Simulation summary

PBEsol predicts that MoFeIr2B2 in Pmn21 (-1% biaxial strain in the (010) plane) has a lattice constant a of 3.302 Å, a lattice constant b of 6.171 Å, a lattice constant c of 6.592 Å, a density of 13.79 g/cm³, a mean distance to the nearest neighbour of 2.220 Å and a shortest distance from Ir to its first shell of neighbours of 2.113 Å.

PBEsol predicts that ScAlO3 in No. 8 has a lattice constant a of 12.52 Å, a lattice constant b of 3.110 Å, a lattice constant c of 5.914 Å, a density of 3.582 g/cm³, a mean distance to the nearest neighbour of 1.866 Å and a β of the conventional cell of 104.9 °. In experiments on ScAlO3 (perovskite, Pnma), the density is 4.28 g/cm³.

PBEsol predicts that ZrWAl6 in No. 12 (+1% (001) biaxial strain) has a lattice constant a of 9.490 Å, a lattice constant b of 3.883 Å, a lattice constant c of 7.666 Å, a density of 5.632 g/cm³, a mean distance to the nearest neighbour of 2.705 Å and a shortest distance from W to its first shell of neighbours of 2.681 Å.

PBEsol gives Ag3In3Bi2 in No. 6 (at 1.5 gigapascals) a lattice constant a of 5.584 Å, a lattice constant b of 4.587 Å, a lattice constant c of 7.319 Å, a density of 9.753 g/cm³ and a mean distance to the nearest neighbour of 2.867 Å.

PBEsol predicts that Ti3ZrSi4 in No. 47 (-0.8% (010) biaxial strain) has a lattice constant a of 3.657 Å, a lattice constant b of 4.302 Å, a lattice constant c of 7.580 Å, a density of 4.834 g/cm³, a mean distance to the nearest neighbour of 2.610 Å and a shortest distance from Si to its first shell of neighbours of 2.575 Å.

PBE+D3(BJ) gives ZrSnS3Se in No. 156 (uniaxial strain ε = +1.5% along [1-100]) a lattice constant a of 3.718 Å, a lattice constant c of 11.59 Å, a density of 4.652 g/cm³, a mean distance to the nearest neighbour of 2.591 Å, a shortest distance from S to its first shell of neighbours of 2.551 Å and a longest distance from S to its first shell of neighbours of 2.607 Å.

LDA predicts that Ga2PAs in No. 156 has a lattice constant a of 3.876 Å, a lattice constant c of 19.20 Å, a density of 4.892 g/cm³, a mean distance to the nearest neighbour of 2.370 Å, a shortest distance from Ga to its first shell of neighbours of 2.344 Å and a longest distance from Ga to its first shell of neighbours of 2.435 Å.

PBEsol predicts that TaW2 in No. 69 has a lattice constant a of 3.185 Å, a lattice constant b of 4.533 Å, a lattice constant c of 13.50 Å, a density of 18.70 g/cm³, a mean distance to the nearest neighbour of 2.728 Å and a shortest distance from Ta to its first shell of neighbours of 2.770 Å.